Simulation summary

With TASK, we obtain for V_O + S near the interface of a-Al2O3 on a-InGa3Zn2O8 (z = 0.3 Å into amorphous InGa3Zn2O8, with z = 0 at interface 1) (remark: one site in one model; a metastable level in HSE06; the glass itself may hold the carrier; includes a wider rearrangement of the stack; an unsure charge correction; the same calculation in HSE06 missed its lab check) a +4/+3 CTL referenced to the VBM of amorphous InGa3Zn2O8 of 2.21 eV.
Calculations on a Ga vacancy plus added H near the amorphous HfO2/amorphous InGa3Zn2O8 interface (z = 3.0 Å into amorphous InGa3Zn2O8, with z = 0 at interface 1) with HISS (remark: one site in one model; the passivant doesn't stay bonded at the defect; the defect moves or rebonds away from this site; includes a wider rearrangement of the stack; its depth differs with its charge; the same calculation in HSE06 missed its lab check) yield a +3/+1 CTL referenced to the VBM of amorphous InGa3Zn2O8 of 1.56 eV.